P-doped silica glass (PSG, atomic P/Si = 1/8, Si$_{32}$P$_4$O$_{74}$ supercell), one Kr atom, at one cell's bottleneck, in a ring of 9 Si, 1 P and 10 O atoms, centred 1.37 Å from the nearest atom of the undisturbed glass, closest contact Kr to O 2.73 Å, at the transition state / r2SCAN+rVV10 (remark: the glass is a bond-switching model) / Bader charge of Kr: 0.02 e / largest displacement of an atom of the glass: 1.99 Å / strain energy of the glass: 0.97 eV